Computed values

Compound  Space group  Functional  Remark  Result  measured
vanadium dioxide(B)  -  r2SCAN+U+rVV10  -  largest atom-resolved magnetic moment 1.05 μ_B; net magnetization 0.34 T; abs(P(EF)) 100 %; FM stabilisation energy against the most favourable competing order 7 meV per magnetic atom  -
CePt₂Au₃  P6/mmm  r²SCAN  the magnetic order is undecided  largest atom-resolved magnetic moment 1.01 μ_B; net magnetization 0.00 T; abs(P(EF)) 0.00 %  -
FeGa₈Sn₇F₄₀  C2  r²SCAN  the magnetic order is undecided  largest atom-resolved magnetic moment 3.39 μ_B; net magnetization 0.06 T; FM stabilisation energy against the most favourable competing order 0.0 meV per magnetic atom  -
CsPt  P6₃/mmc  r²SCAN  -  largest atom-resolved magnetic moment 0.17 μ_B; net magnetization 0.03 T; abs(P(EF)) 26 %  -
UNBr (uranium nitride bromide)  R-3m  r2SCAN+D4  the magnetic order is undecided  largest atom-resolved magnetic moment 1.59 μ_B; net magnetization 0.36 T; abs(P(EF)) 100 %; FM stabilisation energy against the most favourable competing order 0.0 meV per magnetic atom  -
Fe₃Zn  Pm-3m  r²SCAN  -  largest atom-resolved magnetic moment 2.74 μ_B; net magnetization 1.88 T; abs(P(EF)) 75 %; FM stabilisation energy against the most favourable competing order 135 meV per magnetic atom  -
Ag₁₆Cu₈OsO₄(PO₄)₇  P1  r2SCANh  the magnetic order is undecided  largest atom-resolved magnetic moment 0.31 μ_B; net magnetization 0.01 T  -
UAl₄ (uranium tetraaluminide)  Imma  r²SCAN  -  largest atom-resolved magnetic moment 2.38 μ_B; net magnetization 0.00 T; abs(P(EF)) 0.00 %; FM stabilisation energy against the most favourable competing order -89 meV per magnetic atom  -
Heusler Co₂NbGa  -  r²SCAN  -  largest atom-resolved magnetic moment 1.18 μ_B; net magnetization 0.45 T; abs(P(EF)) 100 %; FM stabilisation energy against the most favourable competing order 121 meV per magnetic atom  saturation moment per atom = 0.347 μB (L2_1)
Mn₇F₁₆  R-3  r2SCAN+U  -  largest atom-resolved magnetic moment 4.16 μ_B; net magnetization 0.00 T; FM stabilisation energy against the most favourable competing order -3 meV per magnetic atom  -
Fe3Ga2  R-3m  r²SCAN  -  largest atom-resolved magnetic moment 2.42 μ_B; net magnetization 1.11 T; abs(P(EF)) 35 %; FM stabilisation energy against the most favourable competing order 13 meV per magnetic atom  -
TbTiP  P4/nmm  r²SCAN  4f moments left out  largest atom-resolved magnetic moment 0.16 μ_B; net magnetization 0.10 T; abs(P(EF)) 3 %; FM stabilisation energy against the most favourable competing order 4 meV per magnetic atom  -
Fe₃Ni₃Pt₂  Pmmm  r²SCAN  -  largest atom-resolved magnetic moment 3.28 μ_B; net magnetization 1.47 T; abs(P(EF)) 42 %; FM stabilisation energy against the most favourable competing order 62 meV per magnetic atom  -
Cu(BF4)F  C2/c  r²SCAN  -  largest atom-resolved magnetic moment 0.76 μ_B; net magnetization 0.00 T; FM stabilisation energy against the most favourable competing order -18 meV per magnetic atom  -
In₇V₈WO₃₂  C2/m  HSEsol  the magnetic order is undecided  largest atom-resolved magnetic moment 1.00 μ_B; net magnetization 0.06 T  -
Cs₂TcI₄Cl₂  I4/mmm  r2SCAN+rVV10  -  largest atom-resolved magnetic moment 2.09 μ_B; net magnetization 0.00 T; FM stabilisation energy against the most favourable competing order -11 meV per magnetic atom  -